DFT results

| Compound | Space group | Case | Theory | Remark | Result | experiment |
|---|---|---|---|---|---|---|
| PbZn2O3 | Immm | - | r2SCAN meta-GGA | - | elastic Debye temperature 347.6 K | - |
| Ti-Nb-Co-Cu compound TiNbCo2Cu | Cmmm | - | HSE06 hybrid DFT | doubtful: it includes the strain energy of another functional's geometry | energy relative to the Pmc21 order 8.137 meV/atom | - |
| Cr3Co | Pm-3n | - | r2SCAN meta-GGA | doubtful | volume 11 Å³ per atom | - |
| W-Pt-Ti compound WPt6Ti5 | Cmmm | - | HSE06 hybrid DFT | - | calculated band gap 0.0 eV | - |
| β-cristobalite O2Si | I-42d | - | r2SCAN meta-GGA | - | elastic constant C33 91.85 GPa; elastic constant C44 23.18 GPa; Poisson's ratio (Hill average) 0.063; longitudinal speed of sound in a polycrystal 5.495 km/s; transverse speed of sound in a polycrystal 3.753 km/s; elastic Debye temperature 494.7 K | O2Si (amorphous): Poisson's ratio = 0.17 (glass), longitudinal speed of sound = 5.97 km/s (fused silica), transverse speed of sound = 3764 m/s, or 3.764 km/s (293 K); O2Si (amorphous, fused quartz): Debye temperature = 496 K (from elastic constants, ultrasonic) |
| TiRuSi | Pnma | +2% uniaxial strain along [010] | r2SCAN+D3(BJ) | - | energy relative to the unstrained cell 3.512 meV/atom; uniaxial stress, positive in tension 3.600 GPa | - |
| lithium manganese tin sulfide Li2MnSnS4 | Pc | - | r2SCAN meta-GGA | - | mean distance from the Mn site to its 4 nearest neighbours 2.416 Å | - |
| ordered In0.75Ga0.25Se0.75S0.25 | Cm | biaxial ε∥ = +1%, (100) plane | HSE06+D3 | - | calculated band gap 1.3 eV | - |
| barium nickel iridium silicide BaNiIrSi2 | I-4m2 | - | PET-OMat-S (machine-learned potential) | - | volume 20 Å³ per atom | - |
| mercury gallium chloride HgGaCl4 | P-1 | -1.2% uniaxial deformation along [100] | HSE06+D3 | - | calculated band gap 3.9 eV | - |
| LaO12Sb2Sn2Y | P31m | - | GGA-PBEsol | - | electron effective mass 0.50 electron masses | - |
| manganese osmium selenide MnOsSe2 | P-4m2 | - | DFT-LDA | - | volume 19 Å³ per atom | - |
| hafnium platinum selenide Hf3PtSe8 | P1 | - | HSE06+D3 | - | calculated smallest direct gap 1.154 eV | - |
| As2Ba3S8 | P-3m1 | - | HSE06 hybrid DFT | - | calculated smallest direct gap 2.314 eV; hole mass (harmonic mean over directions) 0.757 m_e; median energy of the optical transitions 7.337 eV | - |
| Cd2SnGeAs4 | Aem2 | - | r2SCAN meta-GGA | - | energy relative to the I-42m order -3.020 meV/atom | - |
| Al3In3P5Sb | P3m1 | - | MACE-MPA-0 (machine-learned potential) | - | volume 25 Å³ per atom | - |
| cobalt nickel ruthenium germanide CoNi4Ru2Ge4 | P3m1 | - | GGA-PBEsol | - | formation energy -0.2 eV per atom | - |
| Co4Rh | I4/m | - | optPBE-vdW | - | magnetic moment 1.5 μB per atom | - |
| MnFe2Si | P4/mmm | spins up-up-down | r2SCAN meta-GGA | - | density of states within about 0.4 eV of the Fermi level 0.566 states/eV per atom; spin polarisation near the Fermi level 18.21 %; largest spin moment on one atom 3.056 μB; energy relative to the parallel start 147.1 meV per Mn atom | - |
| tungsten manganese boride WMn2B4 | Immm | - | PBEsol+DMFT | - | largest lasting moment of a d shell in the paramagnet 1.303 μB; largest instantaneous moment of a d shell 2.230 μB | - |
| Pb3Zn2S4Se | R3m | - | MACE-MPA-0+D3(BJ) (machine-learned potential) | - | volume 23 Å³ per atom | - |
| lithium chromium bromide Li2CrBr5 | Cm | - | GGA-PBEsol | - | mean distance from the Cr site to its 5 nearest neighbours 2.475 Å | - |
| ordered CdSnP0.5Sb1.5 | C2 | biaxial ε∥ = -1.2%, (001) plane | SOGGA | - | energy relative to the unstrained cell 2.177 meV/atom; mean in-plane stress, positive in tension -0.876 GPa | - |
| calcium bismuth oxide CaBi2O6 | P-31m | biaxial ε∥ = -0.5%, (10-10) plane | GGA-PBEsol | - | electron effective mass 0.33 electron masses | - |
| Ru-Pt-Pd-Ni compound RuPtPdNi5 | P4/mmm | - | PET-OMat-S (machine-learned potential) | - | formation energy 0.1 eV per atom | - |
| Mn2Ir | Fd-3m | - | GGA-PBEsol | - | density 14.40 g/cm³; mean distance to the nearest neighbour 2.442 Å; lattice constant a 6.532 Å; mean distance from the Mn site to its 6 nearest neighbours 2.310 Å | - |
| MnS2Se2V2 | C2/m | up-up-down spin configuration | MGGAC | - | density of states within about 0.4 eV of the Fermi level 0.591 states/eV per atom; spin polarisation near the Fermi level 8.41 %; largest spin moment on one atom 3.844 μB | - |
| Rb2SnClBr5 | I4mm | - | SCAN+rVV10 | - | electron effective mass 0.34 electron masses | - |
| HfO6Si2 | C222 | pressure: 10 GPa | mBJ | - | electron effective mass 1.69 electron masses | - |
| ordered ScTa0.5Nb0.5O4 | Pnc2 | biaxial ε∥ = -1.2%, (001) plane | HSE06 hybrid DFT | - | calculated smallest direct gap 4.703 eV | - |
| Fe-Zn compound Fe3Zn | I4/mmm | - | r2SCAN meta-GGA | doubtful: it relaxed to a cell whose proportions differ from the given one's by over 8% | volume 12 Å³ per atom | - |
| cadmium aluminum oxide CdAl2O4 | P21/m | - | AM05 | - | electron effective mass 0.35 electron masses | - |